DFT results

When wurtz-kesterite copper zinc germanium selenide is calculated with r²SCAN, the formation energy is -0.4 eV/atom.